Computed values

[r2SCAN+rVV10] Mg(NH2)Br (space group C222_1, orthorhombic): E_f = -0.96 eV per atom
[r2SCAN+rVV10] Cu2MgI4 (space group I-42m, tetragonal): volume per atom = 31.6 Å^3/atom
[DFT (r2SCAN)] Cs2NbOBr5 (space group I4mm, tetragonal): E_f = -1.81 eV per atom
[DFT (r2SCAN)] Na3AsF6 (space group C2/m, monoclinic): volume per atom = 14.3 Å^3/atom